| formula | case | theory | remark | diffusion barrier of interstitial F along [-101] [eV] | diffusion barrier of interstitial F along [1-21] [eV] |
|---|---|---|---|---|---|
| F diffusion along the coincident-site Rh(111)/TaN(0001) heterointerface (N-terminated, WC-type TaN) | 16:13 coincidence cell, rotation angle 13.9°, TaN strained by 1.5% and 1.5% | RPBE | the same calculation in r2SCAN missed its lab check; an idealized interface; some host atoms leave their sites in the lowest form; the defect probably lies lower away from the interface | 0.77 | 0.77 |